{"compound": "greenockite (CdS)", "system": "Ir_Cd", "method": "r²SCAN+rVV10", "remark": "the spin is unsure", "local magnetic moment on the Ir atom in charge state 0, within its PAW sphere [Bohr magnetons]": 1.78}